First-principles data

Compound	Case	Method	Remark	Result
a-InGaZnO (In:Ga:Zn = 1:1:2)	Zn atom (bonded to 5 O; to 4 O without the defect; 2.97 Å from the defect) at an O vacancy (charge +2; the missing O was bonded to 1 In, 1 Ga and 2 Zn; nearest metals Zn at 1.8 Å, In at 2.3 Å, Zn at 2.5 Å, Zn at 3.0 Å and Ga at 3.1 Å)	LAK on r2SCAN geometries	such values missed their lab check; a learned potential made the glass; includes a lasting rearrangement of the glass	⁶⁷Zn quadrupolar coupling constant C_Q 26.2 MHz
polar orthorhombic HfO2 (space group 29) with a cation-site Ti fraction of 6.25%	(001) film, biaxial strain ε = -3%, one quasi-random cation arrangement in a Hf30Ti2O64 cell	LDA	not checked against measurements	a 5.015 angstrom; cell parameter b 4.809 angstrom; lattice parameter c 5.092 angstrom
gaseous SnCl(NH2)3⁺	doublet, cation of: triamidochlorotin	ωB97X-D3(BJ)	-	minimum Hirshfeld fragment spin population ρ_s among the NH₂ ligands 0.00; highest Hirshfeld spin population of any NH2 group 0.95
reactant-complex minimum on the gas-phase potential energy surface for Al(CH3)3 + cyclo[OSiH2OSiH2] → Al(OSiH2OSiH2CH3)(CH3)2	singlet; second reactant: a molecular model of a siloxane ring of two Si; surface modeled: silica	r2SCAN-D4//ωB97X-D3(BJ)	not checked against measurements	H_rel (298 K, separated reactants as zero) -79.2 kJ/mol
wurtzite Al0.67Sc0.33N(0001) capacitor with short-circuited Pt(111) electrodes	8 cation planes thick, ordered alloy with zigzag chains of the rarer cation, fcc Pt strained to fit the film, abrupt single-domain model, with Si in place of all the outermost cations at its top interface, polarized toward the top interface	RPBE on r2SCAN+rVV10 geometries	not checked against measurements; an electrode reconstructed	E_⊥ in the film (normal to the film plane, negative if opposing P) 3.9 MV/cm
Mo(HBr)(NH)Br2* dissociation to Mo(NH)Br2* + HBr* on β-Mo2N(001) (Mo/N termination)	-	rev-vdW-DF2	this method missed its lab check; the saddle has no imaginary mode on a rigid slab	reaction barrier measured from the adsorbed reactant 0.17 eV
gas-phase reaction Si(NHEt)(OMe)3 → Si(NH2)(OMe)3 + C2H4	-	transition-state theory on ωB97M-V//PBE0-D3(BJ)	not checked against measurements	log10 of the first-order rate coefficient at the high-pressure limit, in s⁻¹, at 200 °C -20.1; log10 of the first-order rate coefficient at the high-pressure limit, in s⁻¹, at 300 °C -14.3; log10 of the first-order rate coefficient at the high-pressure limit, in s⁻¹, at 400 °C -10.1
one added water molecule (whole or as two hydroxyls) in amorphous Ga-Zn oxide (Ga:Zn = 1:5)	at a site beside a void where it rests at charge 0 as two hydroxyls, with O bonded to Zn at 2.02 Å, Zn at 2.03 Å, Zn at 2.22 Å, and O bonded to Zn at 1.99 Å, Zn at 2.03 Å, Zn at 2.08 Å, Fermi level at the conduction band minimum, against water vapour	HSE06	a learned potential made the glass; not checked against measurements, and a related check on crystals missed; without dispersion; one site in one model; includes a lasting rearrangement of the glass	energy of formation for charge state 0 -1.37 eV